Q: What does DFT-r2SCAN give for substitutional Se on the Si site in zincblende Si0.5Ge0.5 (ordered-alloy cell, N↑ − N↓ equivalent to 1 μB with defect charge +1 and 0 μB with defect charge 0) (remark: from an extrapolated curve; such barriers missed their lab check, and real ones can be far lower)?
A: The E_b,n (classical, CC diagram, q = +1 before capture) is 0.89 eV.

Q: What does rev-vdW-DF2//r2SCAN+rVV10 give for SiH(NMe2)3 adsorbed on amorphous Al2O3 with 7.2 F per nm² (undissociated, 0.90 molecules/nm²) (remark: not checked against measurements; one small patch, and a learned potential made the glass; the surface is metastable, as it has a lower form)?
A: The adsorption energy E_ads (negative = exothermic) is -1.72 eV.